DFT results

Task: estimate the hybrid DFT (HSE06) result for Zr5CuSn3 (P63/mcm) (cell and coordinates from the r²SCAN meta-GGA).
Answer: ρ₀λ product along a (constant mean free path approximation) 33.1 ×10⁻¹⁶ Ω m², ρλ along the c axis at constant λ 11.8 ×10⁻¹⁶ Ω m² and ρ·λ (constant-MFP model, with ρ taken as 3/Tr σ) 20.6 ×10⁻¹⁶ Ω m²

Task: estimate the DFT (r2SCAN) result for aluminum (Al) (Fm-3m) (stretched along [100], otherwise unconstrained) (remark: past the first instability in r2SCAN).
Answer: dilatation at 20% applied strain in tension 11.6 %, dilatation at 22.5% applied strain in tension 13.5 %, dilatation at 25% applied strain in tension 15.5 %, dilatation at 27.5% applied strain in tension 17.5 %, dilatation at 30% applied strain in tension 19.4 % and dilatation at 32.5% applied strain in tension 21.4 %

Q: What does r2SCAN with HSE06 band edges give for a P-for-Te substitution in α-tellurium dioxide (remark: a charge may not be stable; such peaks were too low in GaN; this method missed its lab check on levels)?
A: The luminescence peak if a centre of charge -1 captures a hole radiatively is 1.69 eV.

Task: estimate the ωB97X-D3(BJ) result for the gas-phase reaction HfCl4 + SiH(NH2)3 → HfHCl3 + SiCl(NH2)3 (second reactant: a molecular model of a hydride on nitride; surface modeled: silicon nitride) (remark: another of the model's groups binds in the highest saddle, which may lie too low).
Answer: activation entropy at 298 K and 1 bar relative to the separated reactants on the singlet surface -188.0 J/(mol K) and zero-point energy correction to the activation enthalpy from separated reactants (singlet pathway) 6.9 kJ/mol

Task: estimate the r2SCAN+rVV10 result for HfCp2Cl2 adsorbed on bare W(110) (coverage 0.88 per nm², reacted: split into HfC10H9Cl (on W), H (on W) and Cl (on W), 1 Hf-Cl and 1 C-H bonds opened) (remark: this method missed its lab check; other products may be lower).
Answer: reactive adsorption energy E_ads vs. gas-phase adsorbate (more negative = stronger binding) -3.89 eV

Q: What does r2SCAN with HSE06 band edges give for an Y-for-Mg substitution in sellaite (magnesium fluoride) (best-case growth conditions for incorporation, μ_Y = -0.69 eV and μ_Mg = 0 eV with the elemental standard states as zero) (remark: not checked against measurements)?
A: The formation energy E_f of the defect with charge +1 for a Fermi level at the top of the valence band is -5.88 eV and the formation energy ΔE_f with the Fermi level at the center of the bandgap is -1.15 eV.

Task: estimate the r2SCAN + Landauer transport result for Si at the Σ3 (112) symmetric tilt boundary with a [1-10] tilt axis in fcc iridium (on Ir sites, solute coverage 2.76 atoms/nm²) (remark: this method missed its lab check on pure metals' clean boundaries; may not be converged).
Answer: impurity-induced excess boundary resistance (resistance × area) 0.135 fΩ m², resistance-area product 0.710 fΩ m², mean electron reflection probability 58.6 % and area-normalised Landauer conductance, G/A 0.8263 ×10¹⁵ S/m²

Q: What does r2SCAN+rVV10 give for an unsupported (110) nanosheet of 12 cation layers taken from cubic rock-salt GaN (Fm-3m) (nothing adsorbed on either face) (remark: not checked against measurements; it may have no barrier to the lower form; only metastable)?
A: The distance between cation planes 1 and 2, counting inward from the surface (average of top and bottom faces) is 1.449 Å, the distance between cation planes 2 and 3, counting inward from the surface (average of top and bottom faces) is 1.836 Å, the distance between cation planes 3 and 4, counting inward from the surface (average of top and bottom faces) is 1.340 Å, the distance between cation planes 4 and 5, counting inward from the surface (average of top and bottom faces) is 1.576 Å, the distance between cation planes 5 and 6, counting inward from the surface (average of top and bottom faces) is 1.437 Å and the distance between cation planes 6 and 7, counting inward from the surface (average of top and bottom faces) is 1.531 Å.

Q: What does r2SCAN+rVV10 give for Ca-doped antipolar orthorhombic Pbca HfO2 with 3.12% Ca on the cation sites and 1.56% charge-compensating O vacancies on the O sites (in-plane cell vectors of the polar phase's (111) plane scaled by +3% biaxial strain, own orientation of lowest energy, one special quasi-random Hf31CaO63 cell)?
A: The effective coordination number (ECN) of Ca is 6.2, the mean interatomic distance from Ca to its bonded neighbors is 2.355 Å, the effective coordination number (ECN) of Hf is 6.6, the mean interatomic distance from Hf to its bonded neighbors is 2.146 Å, the effective coordination number (ECN) of O is 3.4 and the mean interatomic distance from O to its bonded neighbors is 2.148 Å.

Q: What does DFT (r2SCAN) give for Au on Ta's site in amorphous Ta36Si14N50 (mean over sites) (remark: not checked against measurements; a learned potential made the glass; the glass settled further at some sites; only 1 site gave a value; sites were chosen for an easy hop of the host's atom)?
A: The E_m (hop into adjacent Ta vacancy) is 0.47 eV.

Task: estimate the DFT (r2SCAN) result for a Cr interstitial defect in rhombohedral barium titanate (remark: a lower state may be missing).
Answer: unpaired electron number in the q = +6 state 0.0, unpaired electron number in the q = +5 state 1, unpaired electron number in the q = +4 state 2, unpaired electron number in the q = +3 state 3, unpaired electron number in the q = +2 state 4 and m_loc(Cr), q = +5, PAW-sphere projection 1.01 μ_B

Task: estimate the DFT (r2SCAN) result for an O atom (bonded to 1 In, 1 Ga and 1 Zn; 3.24 Å from the defect) at interstitial H (charge -1; as a hydroxyl; nearest metals Ga at 2.4 Å, Ga at 2.5 Å, Zn at 2.5 Å, Zn at 2.7 Å and In at 2.9 Å) in low-density amorphous InGaZnO4 (5.53 g/cm³) (remark: not checked against measurements; a learned potential made the glass; metals trap two of the electrons, and in HSE06 such forms are almost never as stable as charge +1; includes a lasting rearrangement of the glass; without the cell's charged background, about 0.2 eV higher per unit of positive charge; with the core hole its sign may differ).
Answer: ΔE_B(O 1s, initial state) with respect to the pristine-film O average 0.20 eV and O 1s BE shift (initial state only, same atom, defective minus pristine) 0.41 eV

Q: What does ωB97M-V//ωB97X-D3(BJ) give for gaseous NbF5(NH3) (name: amminepentafluoroniobium)?
A: The Nb(4d) character of the attached electron's orbital at the anion's equilibrium geometry is 70 %, the F(2p) character of the attached electron's orbital at the anion's equilibrium geometry is 20 %, the fraction of the relaxed anion's excess-electron orbital outside the occupied free-atom shells is 10 % and the r.m.s. radius of the attached electron's orbital in the geometry-optimised anion is 1.3 Å.

Task: estimate the rev-vdW-DF2 result for Mo(CO)3(ads) on O-precovered Mo(110) with an O areal density of 11.4 × 10^14 cm⁻² (in-plane cell area 1.75 nm²) (remark: this method missed its lab check on clean surfaces; the layer rearranges into a higher form than its reference, and a lower one may exist; the layer has a lower arrangement that the search missed; the clean surface's cell may differ in width).
Answer: coverage-induced change in adsorption energy from the clean surface (positive if weaker) 2.91 eV

Q: What does r2SCAN-D4//PBE0-D3(BJ) give for the gas-phase reaction [ZnMe2]2 → 2 ZnMe2 (remark: not checked against measurements; the dimer is a loose pair)?
A: The enthalpy change of dissociation at 298 K is 13.5 kJ/mol.

Task: estimate the PBE0-D3(BJ) result for gaseous Ni(PF3)4.
Answer: Ni-L bond length (L = P donor atom, central Ni) 2.08 Å, Knizia IAO charge on the central Ni atom 0.18 e and Bader charge of the central Ni atom -0.10 e